{"formula": "FeCo3Si2", "sg": "C2/m", "xc": "MACE-MPA-0 (machine-learned potential)", "remark": "doubtful", "minimum optical phonon frequency ω_min at the Γ point (imaginary modes negative) [cm⁻¹]": 140.7}
{"formula": "PtTaGe", "sg": "Pnma", "xc": "PET-OMat-S (machine-learned potential)", "minimum optical phonon frequency ω_min at the Γ point (imaginary modes negative) [cm⁻¹]": 46.59}
{"formula": "CuFe2Cr", "sg": "I4/mmm", "xc": "r2SCAN", "remark": "doubtful", "minimum optical phonon frequency ω_min at the Γ point (imaginary modes negative) [cm⁻¹]": 171.4}
{"formula": "Pt4Zr2HfGe4", "sg": "Immm", "xc": "PET-OMat-S (machine-learned potential)", "minimum optical phonon frequency ω_min at the Γ point (imaginary modes negative) [cm⁻¹]": 25.92}